Simulation summary

β-Si3N4 (P63/m), vanadium (V, which isn't a vacancy) on Si's site, charge -2, spin 3/2, about Cs symmetry, nucleus: Si with 4 N at 1.64 to 1.77 Å, 2.98 Å from the atom with the most spin by PBEsol on HSE06 geometries (remark: the isotropic part lacks core polarization) → Fermi-contact hyperfine coupling a for silicon-29 -8.25 MHz, silicon-29 dipolar hyperfine coupling constant (A∥ − A$_{iso}$)/2 -0.37 MHz
c-silicon, substitutional S dopant next to a substitutional Au dopant, charge 0, spin 1/2, about Cs symmetry, nucleus: Si with 4 Si at 2.36 to 2.37 Å, 5.91 Å from the atom with the most spin, mean of 2 alike by DD-PBE0 on HSE06 geometries (remark: the isotropic part lacks core polarization) → Fermi-contact hyperfine coupling a for silicon-29 -31.8 MHz, silicon-29 dipolar hyperfine coupling constant (A∥ − A$_{iso}$)/2 -4.37 MHz
4H-silicon carbide, Sc substitutional on Si next to a Cl substitutional on C, 4H polytype, charge +1, spin 1/2, on the quasi-cubic site of C and the quasi-cubic site of Si, about Cs symmetry, nucleus: Si with 4 C at 1.87 to 1.90 Å, 3.15 Å from the atom with the most spin, mean of 2 alike by r2SCAN on HSE06 geometries (remark: the isotropic part lacks core polarization) → Fermi-contact hyperfine coupling a for silicon-29 -29.3 MHz, silicon-29 dipolar hyperfine coupling constant (A∥ − A$_{iso}$)/2 -1.65 MHz